NbSe2Cl2 [P-1] was studied in r²SCAN+rVV10 (remark: without LO-TO splitting), where its highest Γ-point phonon frequency equals 353 cm⁻¹. Mobile holes (h⁺) in ThAs2 [Pnma] was studied in r²SCAN + spin-orbit coupling (remark: The undoped crystal's own electrons and holes change the coefficient by 10 μV/K or more up to 10²⁰ per cm³ at 300 K, up to 10²⁰ at 600 K and up to 10²⁰ at 900 K, and the second set's often at heavier doping and lower temperature too. Those values hang on the overlap, and on giving electrons and holes the same relaxation time. r2SCAN can close a real gap. HSE06 gives these bands no gap), where its maximum power factor divided by relaxation time at room temperature equals 7.9 ×10¹⁰ W/(m K² s), its maximum power factor divided by relaxation time at 600 K equals 18 ×10¹⁰ W/(m K² s) and its maximum power factor divided by relaxation time at 900 K equals 25 ×10¹⁰ W/(m K² s). MnHfBr6 [P-31c] was studied in r²SCAN+U+rVV10, where its root-mean-square displacement of Mn along one axis at 0 K equals 0.055 Å, its root-mean-square displacement of Hf along one axis at 0 K equals 0.038 Å and its root-mean-square displacement of Br along one axis at 0 K equals 0.051 Å. Within r²SCAN, Ag2TiTeO6 [R3] (at 300 K) is found to have a third-order force as a percentage of the second-order force for classical thermal displacements of 15, a four-phonon percentage of the total scattering rate of heat-carrying phonons of 14 and a percentage contribution of tunneling to thermal conductivity of 17. Within HSE06 + spin-orbit coupling, ThRh2 [P63/mmc] is found to have an intrinsic electrical conductivity in the a direction divided by the relaxation time at room temperature of 84 ×10¹⁸ per Ω m s, an intrinsic electrical conductivity in the a direction divided by the relaxation time at 600 K of 88 ×10¹⁸ per Ω m s, an intrinsic electrical conductivity in the a direction divided by the relaxation time at 900 K of 94 ×10¹⁸ per Ω m s, a relaxation-time-normalized electrical conductivity of the undoped crystal parallel to the c axis at room temperature of 55 ×10¹⁸ per Ω m s, a relaxation-time-normalized electrical conductivity of the undoped crystal parallel to the c axis at 600 K of 60 ×10¹⁸ per Ω m s and a relaxation-time-normalized electrical conductivity of the undoped crystal parallel to the c axis at 900 K of 67 ×10¹⁸ per Ω m s. Holes in CaAl2Si2 [P-3m1] was studied in r²SCAN + spin-orbit coupling (remark: The undoped crystal's own electrons and holes change the coefficient by 10 μV/K or more up to 10²⁰ per cm³ at 300 K, up to 10²⁰ at 600 K and up to 10²¹ at 900 K, and the second set's often at heavier doping and lower temperature too. Those values, of which some even have their sign reversed, hang on the overlap, and on giving electrons and holes the same relaxation time. r2SCAN can close a real gap. HSE06 gives these bands no gap), where its maximum power factor divided by relaxation time at room temperature equals 5.2 ×10¹⁰ W/(m K² s), its maximum power factor divided by relaxation time at 600 K equals 14 ×10¹⁰ W/(m K² s) and its maximum power factor divided by relaxation time at 900 K equals 20 ×10¹⁰ W/(m K² s). Within r²SCAN, SrPbGeO4 [P212121] is found to have a largest phonon frequency in the Brillouin zone of 799 cm⁻¹, a highest zone-center longitudinal optical phonon frequency of 799 cm⁻¹, a phonon band centre of 305 cm⁻¹, a Θ_D from the first moment of the phonon DOS of 584 K, a widest gap in the phonon density of states of 206 cm⁻¹ and a zero-point vibrational energy (ZPVE) of 56.7 meV/atom. tetragonal Nd2MoO6 [I41/acd] was studied in r²SCAN, where its ω_LO,max equals 917 cm⁻¹. Eu2Si5N8 [Pmn21] was studied in r²SCAN and HSE06 (remark: has imaginary modes), where its ω_LO,max equals 1165 cm⁻¹. Ca2MgO3 [P-3m1] was studied in HSE, where its high-frequency dielectric constant ε_∞ equals 3.31, its RI equals 1.82, its optical anisotropy Δn equals 0.001, its reflectivity below the band gap equals 0.085 and its electronic polarisability equals 7.64 Å³ per formula unit. Ag3Cu3P2S8 [P1] was studied in r²SCAN, where its phonon frequency ω of the mode with the highest Raman intensity equals 384 cm⁻¹, its area percentage of the strongest Raman peak equals 44, its scattering efficiency of the strongest Raman line equals 7600 ×10⁻⁹ per cm per sr, its total Raman scattering efficiency equals 17000 ×10⁻⁹ per cm per sr and its orientationally averaged clamped-ion permittivity equals 7.51. GdPdBi [F-43m] was studied in r²SCAN+rVV10, where its rate of change of the top mode's frequency with pressure equals 3.6 cm-1/GPa, its Gruneisen parameter of the highest phonon mode equals 2.30, its lowest Grüneisen parameter among modes from 50 cm-1 upward equals 1.9 and its bulk modulus B equals 88 GPa. Conduction electrons in CdSiAsP [I212121] was studied in HSE06 + spin-orbit coupling, where its maximum power factor divided by relaxation time at room temperature equals 8.6 ×10¹⁰ W/(m K² s), its maximum power factor divided by relaxation time at 600 K equals 31 ×10¹⁰ W/(m K² s) and its maximum power factor divided by relaxation time at 900 K equals 61 ×10¹⁰ W/(m K² s). Within r²SCAN, Fe3AlC [R-3m] is found to have a largest phonon frequency in the Brillouin zone of 748 cm⁻¹, a phonon band centre of 313 cm⁻¹, a Θ_D from the first moment of the phonon DOS of 601 K, a widest gap in the phonon density of states of 237 cm⁻¹, a zero-point vibrational energy (ZPVE) of 58.3 meV/atom and an isochoric specific heat capacity (298 K) of 0.488 kJ/(kg K). Within r²SCAN, Nd2O2(O2) [C2/m] is found to have an average on-site IFC (Nd) of 228 N/m and an average on-site IFC (O) of 173 N/m. chalcopyrite In0.5Al0.5As [I-42d] (at 300 K) was studied in r²SCAN+rVV10, where its frequency below which phonons contribute 50% of κ_L equals 38 cm⁻¹ and its frequency below which phonons contribute 90% of κ_L equals 95 cm⁻¹.